1. orthorhombic Ir₂NiCoAl₄ (Cmmm, #65): DFT (PBEsol) ρ 10.15 g/cc, average distance from each atom to its closest neighbor 2.502 angstrom, lattice constant a 5.888 angstrom, b 11.53 angstrom, length of lattice vector c 2.940 angstrom, average Co-site bond length (8 nearest neighbors) 2.473 angstrom
2. trigonal Ba₃SrTaNbS₉ (P3m1, #156): DFT (PBEsol) mh* (harmonic average over directions) 0.698 m_e
3. trigonal MgZn₂S₂Se (P3m1, #156), 1 GPa: DFT (PBE) atomic volume 21.9 A^3/atom
4. Ge2N2O (Cmc21), -1.6% biaxial strain in the (001) plane: DFT (PBEsol) calculated smallest valence-to-conduction band gap at the same k-point 3.145 eV
5. tetragonal Li₂Ag₃ (I4/mmm, #139), ε_biax = +1.6% in the (001) plane: DFT (PBEsol) (remark: doubtful: the k-mesh, or the interpolation on it, may be too coarse) density of states within about 0.2 eV of the Fermi energy 0.283 states/eV per atom
6. Mg5Se4Te (Imm2): PET-OMAD-S (machine-learned potential) atomic volume 27.4 A^3/atom
7. monoclinic Zr₃GeO₈ (C2/m, #12), keeping the Sn₃GeO₈ lattice: PBE0@PBE calculated E_gap 5.02 eV
8. orthorhombic Fe₄CdB₄Pb (Cmmm, #65): DFT (PBEsol) (remark: doubtful: it includes the strain energy of another functional's geometry) enthalpy of formation -0.04 eV per atom
9. alpha-hafnium: DFT (r2SCAN) density of states within about 0.2 eV of the Fermi energy 0.657 states/eV per atom, average band velocity magnitude at EF 4.649 10⁵ m/s
10. cubic NaLi₇O₄ (P-43m, #215), shear strain of +4.5% between the [110] and [001] directions: DFT (PBE) average distance from each atom to its closest neighbor 2.010 angstrom, shortest center-to-vertex distance in the Na coordination polyhedron 2.162 angstrom, maximum first-shell Na–neighbour separation r_max 2.399 angstrom
11. SnWO5 (Pm), -2.4% uniaxial strain along [001]: DFT (PBE) atomic volume 13.8 A^3/atom
12. Fe3Pb (Fm-3m): DFT (PBEsol) (remark: doubtful: it includes the strain energy of another functional's geometry) enthalpy of formation 0.40 eV per atom
13. rhombohedral Ru₄GeSi₃ (R3, #146): DFT (r2SCAN) (remark: doubtful: the gap is so narrow that the bands may be inverted) mh* (harmonic average over directions) 1.191 m_e
14. RhIr3O8 (Cmmm), +1% biaxial strain in the (001) plane: DFT (LDA) atomic volume 10.5 A^3/atom
15. trigonal Ge₉Si₇ (P3m1, #156), (10-10)-plane biaxial strain: +1.5%, cell clamped out of plane: DFT (PBE) E_strain 5.081 meV/atom, mean in-plane stress σ∥ (positive = tensile) 2.527 GPa
16. rhombohedral HfCoGe₂Si₂ (R3m, #160), ε_biax = -3% in the (11-20) plane: AM05 density of states within about 0.2 eV of the Fermi energy 0.260 states/eV per atom, E_strain 23.18 meV/atom, mean in-plane stress σ∥ (positive = tensile) -8.014 GPa